First-principles data

InSc3O (space group #221), [111] axis strained uniaxially by +0.5% | DFT-r2SCAN | computed VBM–CBM gap 0.0 eV
Al4PAsSb2 (space group Cm), +1.5% uniaxial strain along [001] | DFT-PBEsol | strain energy per atom 1.573 meV atom⁻¹ | applied uniaxial stress (σ > 0 for tension) 1.366 GPa
Ni3MnSc2 (space group #65) | DFT-r2SCAN | density of electronic states g(E) within roughly 0.2 eV on either side of the Fermi level 0.682 states/eV per atom | electron spin polarization in an energy window around E_F -25.11 % | maximum site-projected spin moment 3.770 Bohr magnetons
HfCuNS (space group #166) | DFT-PBEsol | average volume per atom 14 Å^3/atom
In4GeBi2Te (space group #121), using the In4GeSb2Te cell parameters | DFT-PBEsol | modulus of rigidity (Hill average) 15.87 GPa | Hill-averaged Young's modulus 42.83 GPa | second-order elastic constant C11 61.22 GPa | second-order elastic constant C12 40.67 GPa | second-order elastic constant C13 40.43 GPa | second-order elastic constant C33 62.55 GPa
Zr7C3N4 (space group R-3m), -1% uniaxial strain along [11-20] | DFT-PBEsol | average volume per atom 12 Å^3/atom
AgLaF4 (space group #123) | DD-r²SCANH | computed E_g^dir 6.899 eV
anatase (TiO2), applied [001]–[110] shear of +0.75% | DFT-r2SCAN | m_e* 0.63 m_0; vs experiment: unstrained TiO2 (anatase, I41/amd): electron mass = 1 m_e (approximate)
Cu2SrGeS4 (space group #154) | DFT-PBEsol | formation energy per atom -0.8 eV per atom
FeLuKCl6 (space group #149) | DFT-r2SCAN | average volume per atom 29 Å^3/atom
Ga5As2Bi3 (space group #119), using the Ga5As2Sb3 cell parameters | DFT-r2SCAN | density of electronic states g(E) within roughly 0.2 eV on either side of the Fermi level 0.026 states/eV per atom
Ga2Mo2C (space group #194) | SevenNet-l3i5 (machine-learned potential) (remark: without LO-TO splitting) | ω_max(Γ) 577 cm^-1